DFT results

With HSE03, we obtain for a Cu substitutional (CuAg) in hcp silver (sublattice concentration 1/36) an electronic density of states near the Fermi level (within about 0.4 eV) of 0.247 states/eV per atom.

Calculations on a S substitutional (SC) in rhombohedral graphite (carbon) [No. 166] (sublattice concentration 1/64) with r2SCAN+rVV10 (remark: doubtful: the k-mesh, or the interpolation on it, may be too coarse) yield a c-axis lattice parameter of 10.27 Å and a change in average atomic volume of 3.607 %.

With r²SCAN, we obtain for Al2Ni2TaTiSi2 [No. 25] (remark: doubtful: the cell and its end members may not have kept one structure) an energy of mixing ΔE_mix (reference states: TiTaNi2Al4 and TiTaNi2Si4, both in space group Pmm2) of 29.06 meV/atom.

Calculations on a (110)-oriented surface of TaNbMoMn intermetallic [No. 99] (8.8 Å thick film) with r²SCAN (remark: doubtful: the cells may be in different spin or electronic states, so their differences needn't come from the stated change) yield an electronic density of states near the Fermi level (within about 0.2 eV) of 0.824 states/eV per atom.

With HSE, we obtain for a neutral Ce vacancy (VCe) in rocksalt cerium nitride (32-site supercell) (remark: doubtful: the cells may be in different spin or electronic states, so their differences needn't come from the stated change) a total spin magnetic moment of the cell of 11.9 Bohr magnetons.

Calculations on a Pt substitutional on Li (PtLi) in lithium lanthanum iron oxide LiLa2FeO6 [No. 148] (sublattice concentration 1/4) with HSE (remark: not the ground state) yield a calculated largest eigenvalue gap in the neighborhood of the Fermi level of 2.107 eV, a calculated HOMO-LUMO gap of 2.107 eV, a total spin magnetic moment of the cell of 15 Bohr magnetons and a maximum local spin moment of 3.363 Bohr magnetons.

Calculations on the platinum gallium silicide PtGaSi [No. 129] with MACE-MPA-0 (machine-learned potential) yield a wavenumber of the lowest-lying optical phonon at the Brillouin zone centre (negative if imaginary) of 73.89 1/cm.

Calculations on a (0001)-oriented surface of Ru4Co intermetallic [No. 166] (10.6 Å thick film) with GGA-PBEsol (remark: doubtful) yield a maximum local spin moment of 1.146 Bohr magnetons.

With GGA-PBEsol, we obtain for the lutetium copper oxide Lu3CuO6 [No. 2] a cell volume per atom of 12.1 Å³/atom.

With HSE, we obtain for a (11-20)-oriented surface of lanthanum scandium selenide LaScSe2 [No. 166] (15.9 Å thick film) (remark: doubtful: it includes the strain energy of another functional's geometry) a specific surface energy of 0.86 J m-2.

Calculations on a (110)-oriented surface of Sr2In3Bi2 intermetallic [No. 12] (4.7 Å thick film) with optB88-vdW (remark: doubtful: it includes the strain energy of another functional's geometry) yield a specific surface energy of 0.52 J m-2.

With r²SCAN, we obtain for a (001)-oriented surface of Y3Sc2 intermetallic [No. 15] (4.1 Å thick film) an average nearest-neighbour interatomic distance of 3.104 Å, a slab thickness between the outermost nuclei of 2.619 Å and a minimum distance between any two atoms of 3.044 Å.

With r²SCAN, we obtain for Sn substituting for Ge in LaMnGe [P4/nmm] (1 in 8) a unit cell dimension a of 4.397 Å, a c-axis lattice parameter of 7.297 Å, an average distance from the dopant site to its 4 nearest neighbors of 2.796 Å and a change in average atomic volume of 1.951 %.

Calculations on a (010)-oriented Ga2InP2Sb surface [No. 8] (8.2 Å thick film) with HSE yield a specific surface energy of 0.60 J m-2.

With r2SCAN+SOC, we obtain for La2Sc2Sb2P [I4/mmm] (remark: doubtful: it includes the strain energy of another functional's geometry) an E_form of -1.29 eV per atom.

Calculations on a neutral O vacancy (6-fold site) in Mg6SiO8 [Fm-3m] (60-atom cell, from the pure elements) with HSE (remark: doubtful: it includes the strain energy of another functional's geometry) yield a formation energy of 7.08 eV.

Calculations on the aluminum niobium carbide AlNbC2 [No. 166] with vdW-DF-cx yield an electronic density of states near the Fermi level (within about 0.2 eV) of 0.190 states/eV per atom and a mean Fermi speed of 6.652 10⁵ m/s.

Calculations on a (311)-oriented c-silicon surface (16.4-Å-thick slab passivated with hydrogen) with N12 yield an ionization potential of 4.56 eV.

With DFT-LDA, we obtain for a (11-20)-oriented surface of scandium chromium arsenide ScCrAs2 [No. 166] (3.8 Å thick film) a calculated band gap of 0.00 eV.

Calculations on the zirconium vanadium silicide Zr2VSi2 [No. 127] with r²SCAN yield an E_form of -0.81 eV per atom.

With GGA-PBEsol, we obtain for a (010)-oriented surface of zirconium aluminum silicide Zr2AlSi2 [No. 15] (10.4 Å thick film) a specific surface energy of 1.84 J m-2.

With PBEsol+D3(BJ), we obtain for a (110)-oriented surface of gold tin antimonide AuSnSb2 [No. 122] (4.5 Å thick film) an electronic density of states near the Fermi level (within about 0.2 eV) of 0.668 states/eV per atom.

Calculations on a (010)-oriented ordered In0.4Al0.6P0.2As0.8 surface [No. 8] (8.2 Å thick film) with rev-vdW-DF2 (remark: doubtful: it includes the strain energy of another functional's geometry) yield a specific surface energy of 0.77 J m-2.

Calculations on a (100)-oriented surface of terbium iridium germanide TbIr2Ge2 [No. 129] (8.3 Å thick film) with GGA-PBEsol yield a specific surface energy of 1.55 J m-2.